First-principles data

DD-r²SCANH with spin-orbit coupling predicts that MoO3 (space group Pc, monoclinic) has an E_g^dir − E_g (DD-r2SCANH) of 0.09 eV.
DD-r²SCANH with spin-orbit coupling gives epsilon-InSe (space group P-6m2, hexagonal) an E_g^dir − E_g (DD-r2SCANH) of 0.00 eV.